Simulation summary

Q: What does DFT-r2SCAN give for the Be_Ga-B_Ga associate in GaN (charge 0, Cs symmetry, local vibrational mode: the 4th highest of 11) (remark: may lie within the host's longitudinal optical band)?
A: The inclination to the c axis of the motion of the boron atom in the defect is 88 degrees.